According to PET-MAD-S 1.6 (machine-learned potential), PbCd4S5 (I4/mmm) has a stiffness matrix element C44 of 29.98 GPa, a Poisson's ratio (Hill) of 0.297, an aggregate compressional wave velocity V_P of 4.248 km s⁻¹, an isotropic aggregate V_S of 2.283 km s⁻¹ and an elastic Debye temperature θ_D of 272.8 K.

According to r²SCAN, Rb₅RhTeO₂ (P4/mmm) has a stiffness matrix element C44 of 8.38 GPa, a largest local magnetic moment (spin contribution) of 1.387 μ_B, a Poisson's ratio (Hill) of 0.291, an aggregate compressional wave velocity V_P of 3.087 km s⁻¹, an isotropic aggregate V_S of 1.676 km s⁻¹ and an elastic Debye temperature θ_D of 171.9 K.

According to MACE-MPA-0 (machine-learned potential), Sn₃As₂Se₆ (P-31m) has a stiffness matrix element C44 of 23.78 GPa, a Poisson's ratio (Hill) of 0.369, an aggregate compressional wave velocity V_P of 3.263 km s⁻¹, an isotropic aggregate V_S of 1.488 km s⁻¹ and an elastic Debye temperature θ_D of 165.5 K.

According to GGA-PBEsol, CaPdPO6 (P312) has a stiffness matrix element C44 of 50.38 GPa, a Poisson's ratio (Hill) of 0.289, an aggregate compressional wave velocity V_P of 6.857 km s⁻¹, an isotropic aggregate V_S of 3.738 km s⁻¹ and an elastic Debye temperature θ_D of 552.6 K.

According to SevenNet-l3i5 (machine-learned potential), Fe₄Ni (I4/m) has a stiffness matrix element C44 of 76.44 GPa, a Poisson's ratio (Hill) of 0.307, an aggregate compressional wave velocity V_P of 4.705 km s⁻¹, an isotropic aggregate V_S of 2.484 km s⁻¹ and an elastic Debye temperature θ_D of 363.9 K.

According to PET-OMAD-S (machine-learned potential), Nb₃Ta₂Mo₂ (R-3m) has a stiffness matrix element C44 of 59.07 GPa, a Poisson's ratio (Hill) of 0.380, an aggregate compressional wave velocity V_P of 4.595 km s⁻¹, an isotropic aggregate V_S of 2.023 km s⁻¹ and an elastic Debye temperature θ_D of 265.2 K.

According to PET-OMat-S (machine-learned potential), ZnAu (P4/mmm) (on the lattice of TaAu) has a stiffness matrix element C44 of 3.98 GPa, a Poisson's ratio (Hill) of 0.455, an aggregate compressional wave velocity V_P of 2.562 km s⁻¹, an isotropic aggregate V_S of 0.740 km s⁻¹ and an elastic Debye temperature θ_D of 96.60 K.

At the PET-OMat-S (machine-learned potential) level, V₂Ni (I4/mcm) shows a stiffness matrix element C44 of 76.13 GPa, a Poisson's ratio (Hill) of 0.340, an aggregate compressional wave velocity V_P of 6.412 km s⁻¹, an isotropic aggregate V_S of 3.156 km s⁻¹ and an elastic Debye temperature θ_D of 450.3 K.

According to MACE-MPA-0 (machine-learned potential), LuCu₂As₂ (P-3m1) has a stiffness matrix element C44 of 22.16 GPa, a Poisson's ratio (Hill) of 0.345, an aggregate compressional wave velocity V_P of 4.184 km s⁻¹, an isotropic aggregate V_S of 2.036 km s⁻¹ and an elastic Debye temperature θ_D of 258.8 K.

According to MACE-MPA-0 (machine-learned potential), LiZn₂ScO₄ (I-42m) has a stiffness matrix element C44 of 54.36 GPa and a Poisson's ratio (Hill) of 0.328.

According to PET-OMat-S (machine-learned potential), La6MoO12 (R-3) has a stiffness matrix element C44 of 52.71 GPa, a Poisson's ratio (Hill) of 0.305, an aggregate compressional wave velocity V_P of 5.619 km s⁻¹, an isotropic aggregate V_S of 2.974 km s⁻¹ and an elastic Debye temperature θ_D of 391.3 K.

At the MACE-MPA-0 (machine-learned potential) level, La2Fe17 (R-3m) shows a stiffness matrix element C44 of 52.03 GPa, a Poisson's ratio (Hill) of 0.309, an aggregate compressional wave velocity V_P of 4.942 km s⁻¹, an isotropic aggregate V_S of 2.598 km s⁻¹ and an elastic Debye temperature θ_D of 356.6 K.